crystal, symmetry, system, method, result
Co₂NiIr, "I4̄m2, tetragonal", 193Ir Mössbauer spectrum, r2SCAN, isomer shift against Ir metal (Ir) 0.79 mm/s
HfCoIr, "Imma, orthorhombic", 193Ir Mössbauer spectrum, r2SCAN, isomer shift against Ir metal (Ir) 1.32 mm/s
HfVIr, "Imma, orthorhombic", 193Ir Mössbauer spectrum, r2SCAN, isomer shift against Ir metal (Ir) 1.68 mm/s
ScIrGa₃, "Pm3̄m, cubic", 193Ir Mössbauer spectrum, r2SCAN, isomer shift against Ir metal (Ir) -0.27 mm/s
BaIrCuGa, "R3m, rhombohedral", 193Ir Mössbauer spectrum, r2SCAN, isomer shift against Ir metal (Ir) 0.70 mm/s
ScTiRuIr, "F4̄3m, cubic", 193Ir Mössbauer spectrum, r2SCAN, isomer shift against Ir metal (Ir) 1.44 mm/s; quadrupole splitting (Ir) 0.00 mm/s
Ir₂PtGe₄, "C2/m, monoclinic", 193Ir Mössbauer spectrum, r2SCAN, isomer shift against Ir metal (Ir) -0.23 mm/s
LaIrAl₂, "R3̄m, rhombohedral", 193Ir Mössbauer spectrum, r2SCAN, isomer shift against Ir metal (Ir) 0.79 mm/s
Sr₂IrSnN, "P4/mmm, tetragonal", 193Ir Mössbauer spectrum, r2SCAN, isomer shift against Ir metal (Ir) 1.46 mm/s
Mo₃IrB₃, "Cmcm, orthorhombic", 193Ir Mössbauer spectrum, r2SCAN, isomer shift against Ir metal (Ir) 0.70 mm/s
Y3MgIr2PtZn2, Amm2, 193Ir Mössbauer spectrum, r2SCAN, isomer shift against Ir metal (Ir) 2.10 mm/s
SrIrCuGa, "R3m, rhombohedral", 193Ir Mössbauer spectrum, r2SCAN, isomer shift against Ir metal (Ir) 0.70 mm/s
NiRhIrPd, "P4mm, tetragonal", 193Ir Mössbauer spectrum, r2SCAN, isomer shift against Ir metal (Ir) 0.65 mm/s
CaIr₂Zn₉, "I4₁/amd, tetragonal", 193Ir Mössbauer spectrum, r2SCAN, isomer shift against Ir metal (Ir) 0.10 mm/s
Zr6IrAl2, P-62m, 193Ir Mössbauer spectrum, r2SCAN, isomer shift against Ir metal (Ir) 2.66 mm/s
Sc₆IrGa₅, "Cmmm, orthorhombic", 193Ir Mössbauer spectrum, r2SCAN, isomer shift against Ir metal (Ir) 1.38 mm/s
CoRh₂Ir, "I4̄m2, tetragonal", 193Ir Mössbauer spectrum, r2SCAN, isomer shift against Ir metal (Ir) 0.70 mm/s
YIrIn₅, "P4/mmm, tetragonal", 193Ir Mössbauer spectrum, r2SCAN, isomer shift against Ir metal (Ir) -0.81 mm/s
CaIrSb, "Pnma, orthorhombic", 193Ir Mössbauer spectrum, r2SCAN, isomer shift against Ir metal (Ir) -0.06 mm/s
Ir₂Pt, "I4/mmm, tetragonal", 193Ir Mössbauer spectrum, r2SCAN, isomer shift against Ir metal (Ir) -0.13 mm/s
Zr₄IrAu, "P4/mmm, tetragonal", 193Ir Mössbauer spectrum, r2SCAN, isomer shift against Ir metal (Ir) 1.66 mm/s
Y₃Ir₂Ga₉, "Immm, orthorhombic", 193Ir Mössbauer spectrum, r2SCAN, isomer shift against Ir metal (Ir) -0.80 mm/s
Ca₂Ir₂Pt, "Immm, orthorhombic", 193Ir Mössbauer spectrum, r2SCAN, isomer shift against Ir metal (Ir) 2.01 mm/s
Sr₃YIrO₆, "R3̄c, rhombohedral", 193Ir Mössbauer spectrum, r2SCAN, isomer shift against Ir metal (Ir) -1.72 mm/s
ordered Ir₂ZnSn₀.₅Ge₀.₅, "P4/mmm, tetragonal", 193Ir Mössbauer spectrum, r2SCAN, isomer shift against Ir metal (Ir) -1.20 mm/s
Fe₅Co₆Ir, "Cmmm, orthorhombic", 193Ir Mössbauer spectrum, r2SCAN, isomer shift against Ir metal (Ir) 0.78 mm/s
Sm₃Ir₄Sn₁₃, "Pm3̄n, cubic", 193Ir Mössbauer spectrum, r2SCAN, isomer shift against Ir metal (Ir) -0.59 mm/s
TaNb₆Ir, "Cmmm, orthorhombic", 193Ir Mössbauer spectrum, r2SCAN, isomer shift against Ir metal (Ir) 1.46 mm/s
MgIrIn4, Pmma, 193Ir Mössbauer spectrum, r2SCAN, isomer shift against Ir metal (Ir) -0.45 mm/s
NaAgIrF₆, "P3̄1c, trigonal", 193Ir Mössbauer spectrum, r2SCAN, isomer shift against Ir metal (Ir) -1.80 mm/s
VCrIrPt, "Pmmm, orthorhombic", 193Ir Mössbauer spectrum, r2SCAN, isomer shift against Ir metal (Ir) 0.97 mm/s
La₆CoIr₂, "P2₁/c, monoclinic", 193Ir Mössbauer spectrum, r2SCAN, isomer shift against Ir metal (Ir) 3.04 mm/s